{"compound": "rhombohedral Sb2Se3", "space_group": "R-3m", "system": "neutral Sb vacancy, 35-atom cell, Se-rich", "method": "r2SCAN+D4", "remark": "doubtful: it includes the strain energy of another functional's geometry", "E_f [eV]": 0.8}
{"compound": "HfSn3S8", "space_group": "R-3m", "system": "neutral S vacancy (next to 1 Hf and 2 Sn), 24-atom cell, from the pure elements", "method": "PBE", "E_f [eV]": 1.1}